Simulation summary

Task: estimate the GGA-PBE result for the point defect V_Ni⁰ in NiFe (R-3m) (in the nickel-rich limit, using a cell of 32 atoms).
Answer: formation energy 1.90 eV

Task: estimate the GGA-PBEsol result for a (10-10)-oriented surface of molybdenum mononitride (P6_3/mmc) (9.8 Å thick film).
Answer: mean distance to the nearest neighbour 2.110 Å, distance between the film's outermost nuclei 8.726 Å and shortest distance between two atoms 2.079 Å